First-principles data

We ran DFT (PBE) on MoRe2O9 (P4/mmm) (+2% biaxial strain in the (100) plane) and found that its computed E<sub>gap</sub> is 0.00 eV.
When CoNiCuAl<sub>3</sub> intermetallic (P4mm) is calculated with DFT (PBEsol), the formation energy is -0.52 eV atom⁻¹.
We ran PET-OMat-S+D3(BJ) (machine-learned potential) on Na<sub>2</sub>SnTeO<sub>6</sub> (R-3) and found that its bulk modulus is 140 GPa.
When VSSe (P-3m1) is calculated with DFT-LDA, the density of states at the Fermi level is 0.829 states/eV per atom, the spin polarization P close to the Fermi level is -11.47 % and the highest spin magnetic moment among all atomic sites is 0.457 μB.